Sn3Pb4Se7 in No. 166 | vdW-DF | heat of formation: -0.6 eV atom⁻¹
AgPtMo2 in No. 25 | DFT (PBEsol) (remark: doubtful: it includes the strain energy of another functional's geometry) | heat of formation: 0.1 eV atom⁻¹
TaReS2Se2 in P-6m2 | DFT (LDA) (remark: doubtful: it includes the strain energy of another functional's geometry) | heat of formation: -0.7 eV atom⁻¹
Ir3Fe in No. 221 | PET-OMat-S (machine-learned potential) (remark: not the ground state) | heat of formation: 0.0 eV atom⁻¹
ordered Sc0.75In0.25N in No. 15 | SevenNet-l3i5 (machine-learned potential) | heat of formation: -1.4 eV atom⁻¹
ordered PtGe0.5Si0.5 in No. 26 | DFT (PBEsol) | heat of formation: -0.6 eV atom⁻¹
Ga2Ir2Ce in No. 139 | DFT (LDA) (remark: doubtful: it includes the strain energy of another functional's geometry) | heat of formation: -0.6 eV atom⁻¹
FeRuBi2O6 in No. 12 | LAK (remark: doubtful: it includes the strain energy of another functional's geometry) | heat of formation: -1.2 eV atom⁻¹